Computed values

| compound | symmetry | theory | hyperbolic window width [eV] | absorptive part ε2 of the interband dielectric function averaged from 800 to 2500 nm |
|---|---|---|---|---|
| Ca2MgRh5Si2 | P4/mbm | r2SCAN | 0.00 | 33 |
| Ca2YCu9 | P63/mmc | r2SCAN | 0.00 | 44 |